Simulation summary

We ran rVV10 on ClPSe (space group #11) and found that its harmonic average of the effective mass of holes over crystal directions is 0.980 m_0.

We ran DFT (PBEsol) on Mg5S4Te (space group #119) and found that its harmonic average of the effective mass of holes over crystal directions is 0.624 m_0.

We ran rev-vdW-DF2 on AlGaSSe (space group #156) and found that its harmonic average of the effective mass of holes over crystal directions is 0.412 m_0, its Voigt–Reuss–Hill shear modulus is 17.77 GPa, its E_Hill is 44.74 GPa, its C11 is 99.49 GPa and its C12 is 25.98 GPa.

When HfKO3 (space group #12) is calculated with DFT (PBEsol) (remark: doubtful), the harmonic average of the effective mass of holes over crystal directions is 3.033 m_0.

We ran r²SCAN-L on InAl4Sb4As (space group Cm) and found that its harmonic average of the effective mass of holes over crystal directions is 0.201 m_0.

We ran DFT (PBEsol) on ScNbO4 (scandium niobate) (space group #88) and found that its harmonic average of the effective mass of holes over crystal directions is 1.695 m_0 and its relative total energy (P2/c phase taken as zero) is 26.88 meV atom⁻¹.

We ran r²SCAN+rVV10 on Br4ClI3Pb4 (space group #8) (remark: doubtful) and found that its harmonic average of the effective mass of holes over crystal directions is 1.680 m_0.

When BCuGaNaO4 (space group #82) is calculated with hybrid DFT (HSE06) (remark: doubtful), the harmonic average of the effective mass of holes over crystal directions is 5.204 m_0.

We ran TASK on InN4Sc2Y (space group #47) (remark: doubtful) and found that its harmonic average of the effective mass of holes over crystal directions is 0.573 m_0.

We ran DFT (PBEsol) on SrLa2S2H4 (space group I4/mmm) and found that its harmonic average of the effective mass of holes over crystal directions is 0.415 m_0, its Voigt–Reuss–Hill shear modulus is 44.71 GPa, its E_Hill is 109.8 GPa, its C11 is 145.3 GPa and its C12 is 46.62 GPa.

We ran DFT (PBEsol) on Al2K2Po3Te (space group #42) and found that its harmonic average of the effective mass of holes over crystal directions is 0.494 m_0, its Voigt–Reuss–Hill shear modulus is 12.36 GPa, its E_Hill is 30.72 GPa, its highest Gamma-point phonon wavenumber of the calculated cell is 310.6 cm⁻¹, its νH is 0.243 and its isotropic aggregate VP is 2.550 km/s.

When ClI5In2KY (space group #1) is calculated with DFT (r2SCAN), the harmonic average of the effective mass of holes over crystal directions is 1.329 m_0, the highest Gamma-point phonon wavenumber of the calculated cell is 247.1 cm⁻¹ and the mixing energy relative to KYIn2Cl6 and KYIn2I6 in the R3 structure is 0.327 meV atom⁻¹.